r2SCAN meta-GGA predicts that orthorhombic Nb$_{5}$W (space group Cmmm, No. 65) has a density of 10.20 g/cm³, an energy above competing phases of 5 meV/atom, a cohesive energy of 6.70 eV/atom and a states at Fermi level of 1.18 per eV per atom. r2SCAN+rVV10 predicts that monoclinic Ca$_{3}$MgSi$_{2}$ (space group P2$_{1}$/m, No. 11) has a density of 2.22 g/cm³ and a cohesive energy of 3.53 eV/atom. r2SCAN meta-GGA gives Ca7NiGe (space group P-6m2) a density of 2.07 g/cm³ and a cohesive energy of 2.76 eV/atom. r2SCAN meta-GGA gives monoclinic La$_{2}$Hg$_{2}$Cd$_{12}$Zn$_{3}$ (space group C2/m, No. 12) a density of 9.01 g/cm³ and an energy above competing phases of 36 meV/atom.